Simulation summary

According to r2SCAN with HSE06 band edges, a Mn<sub>Cd</sub> center in AsCdNa in Pnma has a number of unpaired electrons in the 0 charge state of 5.
At the r2SCAN+rVV10 with HSE06 band edges level, O on Te's site in pyrite-type MgTe2 in Pa-3 shows an ε(0/-) − E<sub>v</sub> of 0.39 eV, an E<sub>c</sub> − ε(0/-) of 1.43 eV, an ε(-/2-) − E<sub>v</sub> of 0.88 eV and an E<sub>c</sub> − ε(-/2-) of 0.94 eV.
According to r2SCAN, a (0001)-oriented NO<sub>2</sub>Ti<sub>6</sub> surface in P-31m (terminated by 3 Ti over N) has a work function Φ of 4.6 eV.
At the r2SCAN level, a (102)-oriented AgBaFSe surface in P4/nmm (terminated by AgF over Se, from the bulk band edges) shows an electron affinity of 2.5 eV.
At the HSE06 level, a H<sub>i</sub> center in Hf<sub>2</sub>N<sub>2</sub>O in P1 shows an ε(+/-) − E<sub>v</sub> of 2.34 eV and an E<sub>c</sub> − ε(+/-) of 0.82 eV.
At the r2SCAN level, the (010) surface of GdBiO3 in Cm (ending in Gd over 2 O, from the bulk band edges) shows an ionization potential (IP) of 4.4 eV.
According to r2SCAN, a (010)-oriented H<sub>7</sub>K<sub>2</sub>O<sub>9</sub>P<sub>3</sub> surface in P-1 (terminated by H over KH) has an outward relaxation of surface H atoms relative to the slab center of 0.03 Å.
According to r2SCAN+rVV10, a (001)-oriented AsO<sub>2</sub> surface in Pnma (terminated by 2 O (out of AsO<sub>2</sub>) over As, As (out of AsO<sub>2</sub>), 2 O, 2 O, AsO<sub>2</sub>, As, As and AsO<sub>2</sub>) has a surface energy of 0.6 J/m².
At the r2SCAN+rVV10 with HSE06 band edges level, a V<sub>Bi</sub> center in Bi<sub>2</sub>O<sub>10</sub>Te<sub>2</sub>W in C2/c (remark: further charges may be stable) shows a number of unpaired electrons in the +2 charge state of 1, a number of unpaired electrons in the +1 charge state of 0.00, a number of unpaired electrons in the -1 charge state of 0.00 and a number of unpaired electrons in the -3 charge state of 0.00.
According to HSE06, the Ge<sub>In</sub>-W<sub>In</sub> complex in bixbyite In<sub>2</sub>O<sub>3</sub> has a magnetic moment (q = +4) of 0 μ_B and a magnetic moment (q = +2) of 0 μ_B.
According to r2SCAN, a (10-10)-oriented C40 Si<sub>2</sub>V surface in P6<sub>2</sub>22 (terminated by half a plane of V over 2 Si) has a surface energy of 2.3 J/m².
At the r2SCAN level, a self-trapped hole in SrCa3Ge2 in Pmc21 (remark: no self-trapped carrier was found) shows an energy gain of the trapped state over the delocalized state of 0.00 eV.
According to HSE06, the Si<sub>Al</sub>-Zn<sub>Al</sub> complex in sapphire (Al<sub>2</sub>O<sub>3</sub>) (remark: some electrons of Si_Al–Zn_Al(-4) may be the host's own; Si_Al–Zn_Al(-4) may not be converged) has a metastable ε(3-/4-) − E<sub>v</sub> of 8.05 eV and a metastable E<sub>c</sub> − ε(3-/4-) of 0.06 eV.
According to r2SCAN with HSE06 band edges, a N<sub>O</sub> center in AlO<sub>6</sub>TeY in P-31c (remark: further charges may be stable) has a ZPL energy for hole capture by the -1 charge state of 3.05 eV, a reorganisation energy λ for hole capture by a centre of charge -1 of 1.22 eV, a mean phonon energy of the q → q + 1 hole-capture transition with q = -1 of 61 meV, a Huang–Rhys factor (lower bound) for hole capture in the -1 charge state of 20.0, a classical activation barrier to radiationless hole capture at a centre of charge -1 of 0.69 eV and a photoluminescence peak energy for radiative recombination of a valence-band hole with the defect in charge state -1 of 1.84 eV.
According to r2SCAN with HSE06 band edges, a N<sub>O</sub> center in Ag<sub>3</sub>NO<sub>3</sub>Se in R3c (in equilibrium with the phases into which the crystal would decompose) has an energy of defect formation with the Fermi level at the gap centre of 2.42 eV.
According to r2SCAN with HSE06 band edges, a V<sub>Ti</sub> center in h-BaO<sub>3</sub>Ti (site 4f at 1/3 2/3 0.65, in the growth that favours it most) (remark: The perfect crystal gains by a distortion that a defect or a carrier set off in another calculation, so it is probably unstable at 0 K, and these numbers are for the undistorted form) has a formation energy (charge +2, Fermi level at VBM) of 2.91 eV, a formation energy (charge +1, Fermi level at VBM) of 3.27 eV, a formation energy (charge 0, Fermi level at VBM) of 4.06 eV, a formation energy (charge -1, Fermi level at VBM) of 5.21 eV, a formation energy (charge -2, Fermi level at VBM) of 6.11 eV and a formation energy (charge -4, Fermi level at VBM) of 7.96 eV.
According to HSE06, the La<sub>Hf</sub>-Sc<sub>Hf</sub> complex in m-HfO<sub>2</sub> (remark: the host may rearrange around La_Hf–Sc_Hf(+1); a lower state of La_Hf–Sc_Hf(+1) may be missing; the host may rearrange around La_Hf(+2); the host may rearrange around Sc_Hf(+1)) has a binding energy E<sub>b</sub> for Fermi level at the host's own trapped hole's level (positive means attraction) of 1.31 eV.
At the HSE06 level, a (11-20)-oriented F<sub>6</sub>GeK<sub>2</sub> surface in P6<sub>3</sub>mc (terminated by 2 F over K<sub>2</sub>GeF<sub>2</sub>, from the bulk band edges) shows an electron affinity of 1.7 eV.
At the r2SCAN+rVV10 with HSE06 band edges level, a H<sub>i</sub> center in O<sub>4</sub>Sn<sub>3</sub> in P2<sub>1</sub>/c shows an ε(+/-) − E<sub>v</sub> of 2.01 eV and an E<sub>c</sub> − ε(+/-) of 0.47 eV.
According to r2SCAN, a dilute Cu solute in rock-salt ScS in Fm-3m (remark: it replaces S) has a solution enthalpy at the solid solubility limit of 0.09 eV and a solute-induced volume change of 1.9 Å³ per solute atom.
At the r2SCAN level, a (101)-oriented scheelite-type F<sub>4</sub>LiSc surface (terminated by F over Li) shows an outward relaxation of surface F atoms relative to the slab center of -0.07 Å.
At the HSE06 level, N on Si's site next to a vacancy of Si in diamond cubic Si in Fd-3m (remark: another spin is within 0.1 eV) shows a magnetic moment (q = -1) of 0 μ_B.
According to r2SCAN, a (10-10)-oriented Co<sub>3</sub>Si surface in P6<sub>3</sub>/mmc (terminated by CoSi over 2 Co) has a m<sub>loc</sub> of the uppermost Co sites of 2.03 μ_B.
At the r2SCAN level, a (100)-oriented OPb<sub>2</sub>Zr<sub>6</sub> surface in P4/mnc (terminated by Zr over half a plane of Zr and Zr<sub>2</sub>Pb<sub>2</sub>O) shows a work function Φ of 3.4 eV.